DD-r²SCAN predicts that a vacant Al site in θ-Al2O3 (C2/m, no. 12) (on the Al site with 4 O neighbours at a mean 1.77 Å, net spin 1 μB at charge -2 and 0 μB at charge -3) (remark: an unsure charge correction; such values missed their lab check) has a vertical optical emission energy, conduction band to defect, charge -2 before capture of 3.36 eV, a vertical photoionization energy for electron emission from charge state -3 of 6.54 eV, a vertical emission energy for radiative hole capture at charge state -3 of 2.11 eV and a vertical optical transition energy for hole ionization at q = -2 of 5.29 eV. DD-r²SCAN predicts that an interstitial O atom paired with a substitutional Al impurity in Si-I (net spin 1 μB at charge 0 and 0 μB at charge -1) (remark: one charge is never the lowest (negative U); such values missed their lab check) has a vertical optical emission energy, conduction band to defect, charge 0 before capture of 0.72 eV and a vertical optical transition energy for hole ionization at q = 0 of 0.43 eV. HISS predicts that substitutional C on the O site in hexagonal La2O3 (net spin 2 μB at charge +2 and 1 μB at charge +1) (remark: one charge is never the lowest (negative U); the host also self-traps holes; such values missed their lab check) has a vertical emission energy for radiative hole capture at charge state +1 of 2.53 eV and a vertical optical transition energy for hole ionization at q = +2 of 4.72 eV. DFT-HSE06 predicts that substitutional Au on the Si site in 3C-SiC (net spin 2 μB at charge +1 and 3 μB at charge 0) (remark: such energies were too low in their lab check) has a vertical optical emission energy, conduction band to defect, charge +1 before capture of 1.45 eV, a vertical photoionization energy for electron emission from charge state 0 of 1.89 eV, a vertical emission energy for radiative hole capture at charge state 0 of 0.34 eV and a vertical optical transition energy for hole ionization at q = +1 of 0.78 eV. DFT-HSE06 gives substitutional Au on the Zr site in m-ZrO2 (net spin 1 μB at charge -2 and 0 μB at charge -3, in a metastable form at charge -2) (remark: it has rearranged away from the named sites; such energies were too low in their lab check) a vertical optical emission energy, conduction band to defect, charge -2 before capture of 0.65 eV and a vertical photoionization energy for electron emission from charge state -3 of 3.98 eV. HISS predicts that an interstitial H atom paired with substitutional S on the O site in monoclinic HfO2 (on the O site with 3 Hf neighbours at a mean 2.08 Å, net spin 0 μB at charge +3 and 1 μB at charge +2) (remark: it has rearranged away from the named sites; a lower electronic state was found; one charge is never the lowest (negative U); the host also self-traps holes; such values missed their lab check) has a vertical emission energy for radiative hole capture at charge state +2 of 0.18 eV and a vertical optical transition energy for hole ionization at q = +3 of 5.39 eV. DD-r²SCAN gives an interstitial H atom paired with a vacant Si site in β-Si3N4 (net spin 0 μB at charge -1 and 1 μB at charge -2, in a metastable form at charge -2) (remark: a lower electronic state was found; one charge is never the lowest (negative U); such values missed their lab check) a vertical optical emission energy, conduction band to defect, charge -1 before capture of 0.69 eV, a vertical photoionization energy for electron emission from charge state -2 of 6.64 eV, a vertical emission energy for radiative hole capture at charge state -2 of 0.31 eV and a vertical optical transition energy for hole ionization at q = -1 of 6.26 eV. DFT-HSE06 gives substitutional N on the O site in ordered Hf0.5Zr0.5O2 (Pc, no. 7) (on the O site with 2 Hf + 1 Zr neighbours at a mean 2.11 Å, net spin 1 μB at charge 0 and 0 μB at charge -1, in a metastable form at charge -1) (remark: one charge is never the lowest (negative U); the host also self-traps holes; such energies were too low in their lab check) a vertical emission energy for radiative hole capture at charge state -1 of 1.05 eV and a vertical optical transition energy for hole ionization at q = 0 of 3.49 eV. HISS predicts that a vacant N site paired with substitutional B on the Al site in w-AlN (net spin 1 μB at charge -2 and 0 μB at charge -3, in a metastable form at charge -2) (remark: it has rearranged away from the named sites; one charge is never the lowest (negative U); the same atoms are lower as another defect; such values missed their lab check) has a vertical optical emission energy, conduction band to defect, charge -2 before capture of 0.08 eV, a vertical photoionization energy for electron emission from charge state -3 of 2.06 eV, a vertical emission energy for radiative hole capture at charge state -3 of 4.56 eV and a vertical optical transition energy for hole ionization at q = -2 of 6.54 eV. DD-r²SCAN predicts that substitutional Mo on the Ga site in monoclinic Ga2O3 (on the Ga site with 6 O neighbours at a mean 2.00 Å, net spin 2 μB at charge +1 and 3 μB at charge 0) (remark: such values missed their lab check) has a vertical optical emission energy, conduction band to defect, charge +1 before capture of 0.85 eV and a vertical photoionization energy for electron emission from charge state 0 of 2.95 eV.